Task: estimate the vdW-DF-cx result for the (001) face of cubic RhAsTe in #198 (film thickness 12.3 Å) (remark: doubtful: the gap is so narrow that the bands may be crossed or inverted).
Answer: calculated E_gap 0.12 eV

Q: What does PBEsol give for Hg substituting for Au in YRhAuAg in Pmmm (1 in 8) (remark: doubtful)?
A: The average DOS within approximately ±0.4 eV of the Fermi level is 0.297 states/eV per atom.

Task: estimate the HSE06 result for the (001) face of monoclinic Ca3Co4Ga2 in #12 (film thickness 7.7 Å).
Answer: calculated E_gap 0.00 eV

Task: estimate the HSE06 result for neutral V_Ga (site 2 of 2) in tetragonal InGa6AlN8 in #115 (32-atom supercell).
Answer: calculated electronic gap between occupied and empty levels 0.941 eV, total spin moment per cell 3 μ_B and highest spin moment of any atom 0.532 μ_B

Q: What does DD-r2SCANH give for Be_Se (site 1 of 2) in 3R-indium monoselenide (sublattice concentration 1/14)?
A: The total spin moment per cell is 2 μ_B and the highest spin moment of any atom is 0.414 μ_B.

Q: What does r2SCAN give for the (010) surface of Y2CoSi2 in C2/m (8.2 Å film)?
A: The magnetic moment per atom is 0.13 μB/atom.

Task: estimate the PBEsol result for hexagonal Y3Pd2Ga3Ge in #189.
Answer: incompressibility 97 GPa

Task: estimate the HSEsol result for neutral V_Ti in 3R-lithium titanium disulfide (52-atom supercell).
Answer: average DOS within approximately ±0.4 eV of the Fermi level 0.325 states/eV per atom

Task: estimate the PET-OMat-S (machine-learned potential) result for MgSnFeF6 in C2.
Answer: frequency of the lowest Γ-point optical mode (negative values denote imaginary frequencies) 92.52 1/cm

Task: estimate the GAM result for trigonal Ba3ZrFe2O9 in #164.
Answer: highest spin moment of any atom 3.394 μ_B

Q: What does HISS+SOC give for the (001) face of tetragonal Cs2PbCl2Br2 in #139 (film thickness 8.9 Å)?
A: The calculated E_gap is 2.59 eV.

Q: What does r2SCAN give for a neutral H interstitial in PtNiCuAl in Pmmm (32-atom cell)?
A: The average DOS within approximately ±0.4 eV of the Fermi level is 0.264 states/eV per atom.

Q: What does PBEsol give for neutral Hf_Al in trigonal Hf3PdNiAuAl3 in #143 (27-atom supercell)?
A: The average DOS within approximately ±0.4 eV of the Fermi level is 0.607 states/eV per atom.

Q: What does HSE06 give for the (110) face of orthorhombic MoPt2SiGe2 in #26 (film thickness 9.9 Å)?
A: The calculated E_gap is 0.00 eV.

Q: What does r2SCAN give for Fe_Ni in tetragonal NiMn2Te4 in #141 (sublattice concentration 1/4) (remark: doubtful)?
A: The average DOS within approximately ±0.4 eV of the Fermi level is 0.485 states/eV per atom, the spin polarization near EF is 58.11 %, the total spin moment per cell is 30.19 μ_B and the highest spin moment of any atom is 4.103 μ_B.

Task: estimate the HSE06 result for orthorhombic Pd2P in #36.
Answer: formation enthalpy -0.58 eV/atom